First-principles data

Ga6SSe3Te2 in Cm, two-dimensional (2D) nanosheet, 1-layer-thick film | rev-vdW-DF2 | electron effective mass m*: 0.28 m0
Ru6GeSi5 in Pmmm, Ag substituting for Ru (14-fold site), 1 in 12 | HSE06 | mean density of states in a window of roughly ±0.4 eV centred on EF: 0.244 states/eV per atom